Calculations on holes in KSbB₂O₆ [Cc] with HSE06 with spin–orbit coupling yield a Seebeck coefficient at 300 K (doping 1e+18 per cm³) of 708 μV/K, a Seebeck coefficient at 300 K (doping 1e+19 per cm³) of 510 μV/K, a Seebeck coefficient at 300 K (doping 1e+20 per cm³) of 315 μV/K and a Seebeck coefficient at 300 K (doping 1e+21 per cm³) of 136 μV/K. Calculations on holes in Cu₂CdSnTe₂Se₂ [Fmm2] with r2SCAN with spin–orbit coupling (remark: The undoped crystal's own electrons and holes change the coefficient by 10 μV/K or more up to 10¹⁹ per cm³ at 300 K, up to 10²⁰ at 600 K and up to 10²⁰ at 900 K, and the second set's often at heavier doping and lower temperature too. Those values, of which some even have their sign reversed, hang on the overlap, and on giving electrons and holes the same relaxation time. r2SCAN can close a real gap. HSE06 gives these bands a gap of 0.39 eV) yield a Seebeck coefficient at 300 K (doping 1e+18 per cm³) of -11 μV/K, a Seebeck coefficient at 300 K (doping 1e+19 per cm³) of 46 μV/K, a Seebeck coefficient at 300 K (doping 1e+20 per cm³) of 96 μV/K and a Seebeck coefficient at 300 K (doping 1e+21 per cm³) of 47 μV/K. Calculations on conduction-band electrons in potassium calcium carbonate fluoride (KCa(CO₃)F) [P6̄m2] with HSE06 with spin–orbit coupling yield a Seebeck coefficient at 300 K (doping 1e+18 per cm³) of -429 μV/K, a Seebeck coefficient at 300 K (doping 1e+19 per cm³) of -236 μV/K and a Seebeck coefficient at 300 K (doping 1e+20 per cm³) of -81 μV/K. Calculations on holes in Rh₃InSnSe₂ [R3̄m] with r2SCAN with spin–orbit coupling (remark: The undoped crystal's own electrons and holes change the coefficient by 10 μV/K or more up to 10²⁰ per cm³ at 300 K, up to 10²¹ at 600 K and up to 10²¹ at 900 K, and the second set's often at heavier doping and lower temperature too. Those values, of which some even have their sign reversed, hang on the overlap, and on giving electrons and holes the same relaxation time. r2SCAN can close a real gap. HSE06 gives these bands no gap) yield a Seebeck coefficient at 300 K (doping 1e+18 per cm³) of -17 μV/K, a Seebeck coefficient at 300 K (doping 1e+19 per cm³) of -17 μV/K, a Seebeck coefficient at 300 K (doping 1e+20 per cm³) of -15 μV/K and a Seebeck coefficient at 300 K (doping 1e+21 per cm³) of 21 μV/K. Calculations on holes in Bi₅CuS₈ [C2] with HSE06 with spin–orbit coupling yield a Seebeck coefficient at 300 K (doping 1e+18 per cm³) of 524 μV/K, a Seebeck coefficient at 300 K (doping 1e+19 per cm³) of 332 μV/K, a Seebeck coefficient at 300 K (doping 1e+20 per cm³) of 156 μV/K and a Seebeck coefficient at 300 K (doping 1e+21 per cm³) of 37 μV/K. Calculations on conduction-band electrons in Sr₂NbO₃N [Cmcm] with HSE06 with spin–orbit coupling yield a Seebeck coefficient at 300 K (doping 1e+18 per cm³) of -479 μV/K, a Seebeck coefficient at 300 K (doping 1e+19 per cm³) of -281 μV/K and a Seebeck coefficient at 300 K (doping 1e+20 per cm³) of -92 μV/K. Calculations on conduction-band electrons in RbErS₂ [R3̄m] with HSE06 yield a Seebeck coefficient at 300 K (doping 1e+18 per cm³) of -525 μV/K, a Seebeck coefficient at 300 K (doping 1e+19 per cm³) of -328 μV/K, a Seebeck coefficient at 300 K (doping 1e+20 per cm³) of -147 μV/K and a Seebeck coefficient at 300 K (doping 1e+21 per cm³) of -40 μV/K. With r2SCAN with spin–orbit coupling, we obtain for conduction-band electrons in B-tantalum(V) oxide a Seebeck coefficient at 300 K (doping 1e+18 per cm³) of -726 μV/K, a Seebeck coefficient at 300 K (doping 1e+19 per cm³) of -528 μV/K, a Seebeck coefficient at 300 K (doping 1e+20 per cm³) of -332 μV/K and a Seebeck coefficient at 300 K (doping 1e+21 per cm³) of -155 μV/K. Calculations on conduction-band electrons in CuInSnS₄ [Imma] with HSE06 with spin–orbit coupling yield a Seebeck coefficient at 300 K (doping 1e+18 per cm³) of -431 μV/K, a Seebeck coefficient at 300 K (doping 1e+19 per cm³) of -243 μV/K, a Seebeck coefficient at 300 K (doping 1e+20 per cm³) of -87 μV/K and a Seebeck coefficient at 300 K (doping 1e+21 per cm³) of -21 μV/K. Calculations on conduction-band electrons in BeGeN₂ [Pna2₁] with HSE06 with spin–orbit coupling yield a Seebeck coefficient at 300 K (doping 1e+18 per cm³) of -364 μV/K, a Seebeck coefficient at 300 K (doping 1e+19 per cm³) of -178 μV/K and a Seebeck coefficient at 300 K (doping 1e+20 per cm³) of -52 μV/K. Calculations on conduction-band electrons in Ba₈ZrTi₇O₂₄ [I4mm] with HSE06 with spin–orbit coupling yield a Seebeck coefficient at 300 K (doping 1e+18 per cm³) of -522 μV/K, a Seebeck coefficient at 300 K (doping 1e+19 per cm³) of -324 μV/K, a Seebeck coefficient at 300 K (doping 1e+20 per cm³) of -131 μV/K and a Seebeck coefficient at 300 K (doping 1e+21 per cm³) of -25 μV/K. With r2SCAN with spin–orbit coupling, we obtain for conduction-band electrons in PtCr₂O₈ [C2/m] (remark: The undoped crystal's own electrons and holes change the coefficient by 10 μV/K or more up to 10¹⁹ per cm³ at 900 K, and the second set's often at heavier doping and lower temperature too. Those values hang on the gap, and on giving electrons and holes the same relaxation time. r2SCAN usually makes a gap too narrow. HSE06 gives these bands a gap of 2.12 eV) a Seebeck coefficient at 300 K (doping 1e+18 per cm³) of -602 μV/K, a Seebeck coefficient at 300 K (doping 1e+19 per cm³) of -405 μV/K, a Seebeck coefficient at 300 K (doping 1e+20 per cm³) of -216 μV/K and a Seebeck coefficient at 300 K (doping 1e+21 per cm³) of -78 μV/K. With r2SCAN with spin–orbit coupling, we obtain for conduction-band electrons in Ag₂InBS₄ [I4̄] a Seebeck coefficient at 300 K (doping 1e+18 per cm³) of -291 μV/K, a Seebeck coefficient at 300 K (doping 1e+19 per cm³) of -120 μV/K and a Seebeck coefficient at 300 K (doping 1e+20 per cm³) of -32 μV/K. Calculations on holes in yttrium niobate (YNbO₄) [P2/c] with r2SCAN with spin–orbit coupling yield a Seebeck coefficient at 300 K (doping 1e+18 per cm³) of 595 μV/K, a Seebeck coefficient at 300 K (doping 1e+19 per cm³) of 397 μV/K, a Seebeck coefficient at 300 K (doping 1e+20 per cm³) of 209 μV/K and a Seebeck coefficient at 300 K (doping 1e+21 per cm³) of 82 μV/K. With HSE06 with spin–orbit coupling, we obtain for holes in Ag₂HgSnTeS₃ [Cm] a Seebeck coefficient at 300 K (doping 1e+18 per cm³) of 572 μV/K, a Seebeck coefficient at 300 K (doping 1e+19 per cm³) of 375 μV/K, a Seebeck coefficient at 300 K (doping 1e+20 per cm³) of 191 μV/K and a Seebeck coefficient at 300 K (doping 1e+21 per cm³) of 51 μV/K. With r2SCAN with spin–orbit coupling, we obtain for conduction-band electrons in pyrochlore lutetium titanate [Fd3̄m] a Seebeck coefficient at 300 K (doping 1e+18 per cm³) of -530 μV/K, a Seebeck coefficient at 300 K (doping 1e+19 per cm³) of -335 μV/K, a Seebeck coefficient at 300 K (doping 1e+20 per cm³) of -167 μV/K and a Seebeck coefficient at 300 K (doping 1e+21 per cm³) of -79 μV/K. Calculations on holes in HgCdTe₂ [P3m1] with HSE06 with spin–orbit coupling yield a Seebeck coefficient at 300 K (doping 1e+18 per cm³) of 403 μV/K, a Seebeck coefficient at 300 K (doping 1e+19 per cm³) of 227 μV/K, a Seebeck coefficient at 300 K (doping 1e+20 per cm³) of 96 μV/K and a Seebeck coefficient at 300 K (doping 1e+21 per cm³) of 24 μV/K. With r2SCAN with spin–orbit coupling, we obtain for conduction-band electrons in CaTe₂F₁₀ [C2/c] a Seebeck coefficient at 300 K (doping 1e+18 per cm³) of -636 μV/K, a Seebeck coefficient at 300 K (doping 1e+19 per cm³) of -438 μV/K, a Seebeck coefficient at 300 K (doping 1e+20 per cm³) of -246 μV/K and a Seebeck coefficient at 300 K (doping 1e+21 per cm³) of -81 μV/K. Calculations on holes in Na₂S·5H₂O [Cmcm] with HSE06 with spin–orbit coupling (remark: The holes are so heavy that they may hop rather than move in bands, which the calculation assumes) yield a Seebeck coefficient at 300 K (doping 1e+18 per cm³) of 776 μV/K, a Seebeck coefficient at 300 K (doping 1e+19 per cm³) of 577 μV/K, a Seebeck coefficient at 300 K (doping 1e+20 per cm³) of 379 μV/K and a Seebeck coefficient at 300 K (doping 1e+21 per cm³) of 183 μV/K. Calculations on holes in Ba₆Mg₇F₂₆ [Immm] with r2SCAN with spin–orbit coupling (remark: The holes are so heavy that they may hop rather than move in bands, which the calculation assumes) yield a Seebeck coefficient at 300 K (doping 1e+18 per cm³) of 710 μV/K, a Seebeck coefficient at 300 K (doping 1e+19 per cm³) of 512 μV/K, a Seebeck coefficient at 300 K (doping 1e+20 per cm³) of 313 μV/K and a Seebeck coefficient at 300 K (doping 1e+21 per cm³) of 108 μV/K. With HSE06 with spin–orbit coupling, we obtain for electrons in IrSiTe [P21/c] a Seebeck coefficient at 300 K (doping 1e+18 per cm³) of -623 μV/K, a Seebeck coefficient at 300 K (doping 1e+19 per cm³) of -427 μV/K, a Seebeck coefficient at 300 K (doping 1e+20 per cm³) of -244 μV/K and a Seebeck coefficient at 300 K (doping 1e+21 per cm³) of -97 μV/K. Calculations on holes in Sc₃IrO₆ [R3̄] with HSE06 with spin–orbit coupling (remark: The holes are so heavy that they may hop rather than move in bands, which the calculation assumes) yield a Seebeck coefficient at 300 K (doping 1e+18 per cm³) of 793 μV/K, a Seebeck coefficient at 300 K (doping 1e+19 per cm³) of 594 μV/K, a Seebeck coefficient at 300 K (doping 1e+20 per cm³) of 396 μV/K and a Seebeck coefficient at 300 K (doping 1e+21 per cm³) of 195 μV/K. Calculations on holes in β′-arsenic(III) telluride with r2SCAN with spin–orbit coupling (remark: The undoped crystal's own electrons and holes change the coefficient by 10 μV/K or more up to 10¹⁹ per cm³ at 600 K and up to 10²⁰ at 900 K, and the second set's often at heavier doping and lower temperature too. Those values, of which some even have their sign reversed, hang on the gap, and on giving electrons and holes the same relaxation time. r2SCAN usually makes a gap too narrow. In the DFT code and without spin-orbit coupling, HSE06 gives these bands a gap of 0.62 eV) yield a Seebeck coefficient at 300 K (doping 1e+18 per cm³) of 442 μV/K, a Seebeck coefficient at 300 K (doping 1e+19 per cm³) of 257 μV/K, a Seebeck coefficient at 300 K (doping 1e+20 per cm³) of 112 μV/K and a Seebeck coefficient at 300 K (doping 1e+21 per cm³) of 41 μV/K. With r2SCAN with spin–orbit coupling, we obtain for holes in Bi₂Hg₃S₂Cl₈ [C2/m] a Seebeck coefficient at 300 K (doping 1e+18 per cm³) of 667 μV/K, a Seebeck coefficient at 300 K (doping 1e+19 per cm³) of 469 μV/K, a Seebeck coefficient at 300 K (doping 1e+20 per cm³) of 271 μV/K and a Seebeck coefficient at 300 K (doping 1e+21 per cm³) of 82 μV/K. With r2SCAN with spin–orbit coupling, we obtain for electrons in Cu2ZnO4 [I41/amd] (remark: The undoped crystal's own electrons and holes change the coefficient by 10 μV/K or more up to 10¹⁹ per cm³ at 600 K and up to 10²⁰ at 900 K, and the second set's often at heavier doping and lower temperature too. Those values hang on the gap, and on giving electrons and holes the same relaxation time. r2SCAN usually makes a gap too narrow. HSE06 gives these bands a gap of 2.26 eV) a Seebeck coefficient at 300 K (doping 1e+18 per cm³) of -713 μV/K, a Seebeck coefficient at 300 K (doping 1e+19 per cm³) of -514 μV/K, a Seebeck coefficient at 300 K (doping 1e+20 per cm³) of -317 μV/K and a Seebeck coefficient at 300 K (doping 1e+21 per cm³) of -134 μV/K. With r2SCAN with spin–orbit coupling, we obtain for holes in potassium dimesoperiodate (K₄I₂O₉) [P6₃/mmc] (remark: The holes are so heavy that they may hop rather than move in bands, which the calculation assumes) a Seebeck coefficient at 300 K (doping 1e+18 per cm³) of 687 μV/K, a Seebeck coefficient at 300 K (doping 1e+19 per cm³) of 488 μV/K, a Seebeck coefficient at 300 K (doping 1e+20 per cm³) of 291 μV/K and a Seebeck coefficient at 300 K (doping 1e+21 per cm³) of 99 μV/K. Calculations on holes in AgAsTeO₆ [P3̄1c] with HSE06 with spin–orbit coupling yield a Seebeck coefficient at 300 K (doping 1e+18 per cm³) of 761 μV/K, a Seebeck coefficient at 300 K (doping 1e+19 per cm³) of 563 μV/K, a Seebeck coefficient at 300 K (doping 1e+20 per cm³) of 365 μV/K and a Seebeck coefficient at 300 K (doping 1e+21 per cm³) of 171 μV/K. With r2SCAN with spin–orbit coupling, we obtain for holes in antiperovskite Ni₃InN (remark: The undoped crystal's own electrons and holes change the coefficient by 10 μV/K or more up to 10²¹ per cm³ at 300 K, up to 10²¹ at 600 K and up to 10²¹ at 900 K, and the second set's often at heavier doping and lower temperature too. Those values hang on the overlap, and on giving electrons and holes the same relaxation time. r2SCAN can close a real gap. HSE06 gives these bands no gap) a Seebeck coefficient at 300 K (doping 1e+18 per cm³) of 8 μV/K, a Seebeck coefficient at 300 K (doping 1e+19 per cm³) of 8 μV/K, a Seebeck coefficient at 300 K (doping 1e+20 per cm³) of 9 μV/K and a Seebeck coefficient at 300 K (doping 1e+21 per cm³) of 9 μV/K. With HSE06 with spin–orbit coupling, we obtain for holes in Zn₂InTaN₄ [Pmn2₁] a Seebeck coefficient at 300 K (doping 1e+18 per cm³) of 521 μV/K, a Seebeck coefficient at 300 K (doping 1e+19 per cm³) of 325 μV/K, a Seebeck coefficient at 300 K (doping 1e+20 per cm³) of 148 μV/K and a Seebeck coefficient at 300 K (doping 1e+21 per cm³) of 77 μV/K. Calculations on holes in CsClO3 [R3m] with HSE06 with spin–orbit coupling yield a Seebeck coefficient at 300 K (doping 1e+18 per cm³) of 665 μV/K, a Seebeck coefficient at 300 K (doping 1e+19 per cm³) of 467 μV/K, a Seebeck coefficient at 300 K (doping 1e+20 per cm³) of 273 μV/K and a Seebeck coefficient at 300 K (doping 1e+21 per cm³) of 107 μV/K. Calculations on holes in InPSe₃S [P1] with r2SCAN with spin–orbit coupling yield a Seebeck coefficient at 300 K (doping 1e+18 per cm³) of 470 μV/K, a Seebeck coefficient at 300 K (doping 1e+19 per cm³) of 277 μV/K, a Seebeck coefficient at 300 K (doping 1e+20 per cm³) of 126 μV/K and a Seebeck coefficient at 300 K (doping 1e+21 per cm³) of 88 μV/K. With HSE06 with spin–orbit coupling, we obtain for holes in Li2ZrF6 [P-31m] (remark: The holes are so heavy that they may hop rather than move in bands, which the calculation assumes) a Seebeck coefficient at 300 K (doping 1e+18 per cm³) of 872 μV/K, a Seebeck coefficient at 300 K (doping 1e+19 per cm³) of 674 μV/K, a Seebeck coefficient at 300 K (doping 1e+20 per cm³) of 476 μV/K and a Seebeck coefficient at 300 K (doping 1e+21 per cm³) of 283 μV/K.